Computed values

crystal; functional; remark; relative energy of substitutional Ta, referenced to the most stable Ta state there [eV]; energy of the Ta–vacancy complex on Ru sites above the most stable Ta configuration there [eV]
Ta diffusion along the (10-11)[1-210] symmetric tilt grain boundary in hcp Ru; RPBE; the same calculation in r2SCAN missed its lab check; 0.00; 1.85